Simulation summary

formula	space group	system	experiment	method	remark	result
RuNi3Al4	P4/mmm	(110) surface, 10.4 Å film	-	r²SCAN+rVV10	-	average DOS within approximately ±0.2 eV of the Fermi level 0.403 states/eV per atom
Bi₂Sb₂S₃Te₃	-	freestanding sheet	-	SCAN+rVV10	-	CBM depth below vacuum 4.9 eV
WMo₂S₅Te	P3m1, trigonal	neutral W antisite on the S site (site 1 of 5), 63-atom cell, from the pure elements	-	rVV10	-	energy of formation 5.7 eV
cobalt phosphoselenide	Pbca, orthorhombic	(0 0 1) face, 16.6 Å film	-	r²SCAN+rVV10	-	ionization energy 5.1 eV
PdCu2Sn2	P-6m2	Zn substituting for Pd, 1 in 6	-	r2SCAN	-	cell length a 4.443 Å; c-axis lattice parameter 5.291 Å; mean dopant–neighbour distance over the 11 closest atoms 2.755 Å; ΔV/V (per-atom volumes) 0.499 %
Sc₄RhGa₃	P4/mmm, tetragonal	-	-	r²SCAN+SOC	-	average DOS within approximately ±0.2 eV of the Fermi level 0.471 states/eV per atom
SrCaSi	P31m, trigonal	neutral interstitial N atom, 27-atom cell	-	PBEsol+D3(BJ)	doubtful	total spin magnetic moment of the cell 0.030 Bohr magnetons; maximum local spin moment 0.004 Bohr magnetons
BaGa	P63/mmc	(11-20) surface, 16.8 Å film	-	BEEF-vdW	doubtful: it includes the strain energy of another functional's geometry	surface energy σ 0.5 J/m²
CdAl₂SnO₆	R3, rhombohedral	neutral Cd antisite on the Al site (site 1 of 2), 40-atom cell	-	PBEsol	-	total spin magnetic moment of the cell 1 Bohr magnetons; maximum local spin moment 0.113 Bohr magnetons
Ti₃InN	Pm-3m, cubic	Bi on the In site, 1 in 8	-	PBEsol	doubtful: the moment doesn't fit the electron count, so bands are partly filled on this k-mesh	calculated E_gap (HOMO-LUMO) 0.000 eV
Ag3AuSe2	I4132	Hg substituting for Au, 1 in 4	-	HSE06	-	calculated E_gap (HOMO-LUMO) 0.000 eV
tetragonal iron disilicide	-	Cr on the Fe site, 1 in 8	-	LDA	-	average DOS within approximately ±0.4 eV of the Fermi level 0.363 states/eV per atom
Mn₂VS₄	C2/m, monoclinic	(0 0 1) face, 5.2 Å film	-	r2SCAN	doubtful	E_vac − E_F 5.6 eV
ErAgTe₂	P-42₁m, tetragonal	-	-	HSE06	-	maximum local spin moment 2.956 Bohr magnetons
nickel	Fm-3m, cubic	substitutional Mg dopant, 1 in 27	-	BEEF-vdW	-	substitution energy E_sub -0.2 eV
Ca₃Au₄Zn₂In₂	P-3m1, trigonal	neutral interstitial Au, 33-atom cell, from the pure elements	-	HSE06	doubtful: it includes the strain energy of another functional's geometry	energy of formation -0.2 eV
Mg₄Ta₃TiN₈	R-3m, rhombohedral	neutral Ta monovacancy, 32-atom cell, from the pure elements	-	SCAN+rVV10	doubtful: it includes the strain energy of another functional's geometry	energy of formation 4.2 eV
La₂Pd₄Ga₃Si	C222, orthorhombic	Zn on the Ga site (4-fold site), 1 in 9	-	optB88-vdW	-	average DOS within approximately ±0.4 eV of the Fermi level 0.594 states/eV per atom
IrPt₄Ni₅	P4/mmm, tetragonal	-	-	r2SCAN	-	formation energy -0.1 eV atom⁻¹
MoPd₂	Cmcm, orthorhombic	-	-	PBEsol	-	V/N 15 Å³/atom
Sc₂AsTe	R-3m, rhombohedral	Se on the Te site, 1 in 7	-	MS-PBEl	doubtful: it includes the strain energy of another functional's geometry	substitution energy E_sub -0.7 eV
α-plumbous oxide	-	-	band gap = 1.9 eV (litharge (α, tetragonal))	HSE06	-	calculated max. energy gap near E_F 1.910 eV; calculated E_gap (HOMO-LUMO) 1.910 eV
nickel(II) pyrovanadate	C2/c, monoclinic	-	-	AM05	not the ground state	magnetization M 0.4 μB/atom
LiVO₂	I4₁/amd, tetragonal	neutral interstitial O, 32-atom cell	-	HSE06	-	average DOS within approximately ±0.4 eV of the Fermi level 0.010 states/eV per atom; total spin magnetic moment of the cell 0.000 Bohr magnetons; maximum local spin moment 1.570 Bohr magnetons
purple plague (gold dialuminide)	-	Bi on the Al site, 1 in 32	-	PBEsol	doubtful	substitution energy E_sub 1.5 eV
Fe₂PtNiN	P4/mmm, tetragonal	-	-	BEEF-vdW	-	average DOS within approximately ±0.4 eV of the Fermi level 0.822 states/eV per atom; spin polarization near E_F -63.82 %; maximum local spin moment 2.685 Bohr magnetons
W₃Mo	P4/nmm, tetragonal	(1 0 0) face, 9.4 Å film	-	HSE06	-	E_vac − E_F 4.0 eV
BaZn₂AlSn	I4mm, tetragonal	-	-	r2SCAN	-	formation energy -0.4 eV atom⁻¹
Ti₄CoPd	P4/mmm, tetragonal	-	-	WC	-	magnetization M 0.1 μB/atom
Hf₂ZrC₂N	P-3m1, trigonal	-	-	r2SCAN	-	average DOS within approximately ±0.2 eV of the Fermi level 0.153 states/eV per atom
CoNi2Ga	P4/mmm	-	-	PBEsol	-	V/N 11 Å³/atom
La3SbO7	Cmcm	neutral La vacancy (7-fold site), 44-atom cell	-	r2SCAN	-	calculated max. energy gap near E_F 3.082 eV; calculated E_gap (HOMO-LUMO) 0.269 eV